Calculated properties

We ran HSE06 ΔSCF on an Al atom (bonded to 5 O at 1.81 to 1.91 Å; 2.1 Å from the defect's centre; 1.8 Å into the amorphous Al2O3 from the interface at the Ga face (0001) of GaN) at an O vacancy (charge 0; 0.8 Å into the amorphous Al2O3 from the interface at the Ga face (0001) of GaN) in a stack of (0001) GaN capped with Al2O3 (remark: atoms' shifts narrowly missed their lab check; one small model of the interface; the glass has partly ordered; the frozen core made Al's shifts 12% off in test molecules) and found that its Al 2p BE shift (reference: mean peak position inside the amorphous Al2O3, defect absent) is -0.45 eV.
We ran r2SCAN ΔSCF on As on Al's site in alpha-Al2O3 (space group R-3c) (charge -2, atom: Al with 6 O at 1.85 to 2.23 Å, 2.7 Å from the defect) (remark: such values missed their lab check, which had only other elements) and found that its ΔBE(Al 2p) vs. defect-free bulk is -0.73 eV, its initial-state Al 2p binding-energy shift with respect to the pristine crystal is -0.37 eV and its final-state contribution to the Al 2p core-level shift relative to the perfect crystal is -0.36 eV.